First-principles data

* V5Ru3 (space group Cmmm): AM05 theoretical band gap 0.0 eV
* Hf2GeN (space group P63/mmc): hybrid DFT (HSE06) (remark: without LO-TO splitting) highest zone-center phonon frequency 543 cm-1
* Cr2RhAu5 (space group I4/mmm): DFT (PBEsol) elastic constant C13 156.6 GPa, elastic constant C33 216.9 GPa, elastic constant C44 80.92 GPa, largest spin moment on one atom 3.572 μB, Poisson's ratio (Hill average) 0.365, longitudinal speed of sound in a polycrystal 3.961 km/s
* Ca2SCl2 (space group P-3m1): optB88-vdW mean electron effective mass 0.67 m_e
* ordered In0.25Al0.75P0.75Sb0.25 (space group Pmm2), -3% biaxial strain in the (001) plane: DFT (PBEsol) theoretical smallest direct gap 0.854 eV
* RbNa2Sc3S6 (space group Cm): DFT-LDA (remark: doubtful) hole mass (harmonic mean over directions) 0.536 m_e
* LaIrNi (space group P-6m2): DFT (r2SCAN) mean Fermi velocity 1.793 10⁵ m/s, Drude plasma energy (mean over directions) 1.747 eV, Drude plasma energy (in the basal plane) 1.599 eV, Drude plasma energy (along c) 2.012 eV, resistivity times mean free path, ρλ (mean over directions) 50.58 10⁻¹⁶ Ω m², resistivity times mean free path, ρλ (in the basal plane) 50.05 10⁻¹⁶ Ω m²
* CaMg2Zn3 (space group P4/mmm): DFT (r2SCAN) (remark: without LO-TO splitting) highest zone-center phonon frequency 248 cm-1
* ordered Ba1.5Sr0.5Ag2Se3 (space group Cm): DFT (r2SCAN) theoretical band gap 1.5 eV
* Cu2AsTe (space group P-6m2): AM05 density of states within about 0.2 eV of the Fermi level 0.472 states/eV per atom, mean Fermi velocity 7.524 10⁵ m/s
* BaCuSn (space group P-6m2), on the lattice of BaAuSn: DFT (PBEsol) density of states within about 0.2 eV of the Fermi level 0.558 states/eV per atom, mean Fermi velocity 4.252 10⁵ m/s
* Sr2PdSe (space group R-3m): LMBJ mean electron effective mass 0.21 m_e
* Ta2Al3 (space group P4/m): hybrid DFT (HSE06) density of states within about 0.2 eV of the Fermi level 0.344 states/eV per atom
* IrCo2Al3 (space group Cmmm): DFT-LDA (remark: doubtful: it includes the strain energy of another functional's geometry) formation energy -0.7 eV/atom
* Hf2Ti2As (space group P-3m1): hybrid DFT (HSE06) density of states within about 0.2 eV of the Fermi level 0.469 states/eV per atom
* MnV3P2 (space group I4mm): DFT (r2SCAN) density of states within about 0.2 eV of the Fermi level 0.654 states/eV per atom, spin polarisation near the Fermi level -0.93 %, largest spin moment on one atom 3.370 μB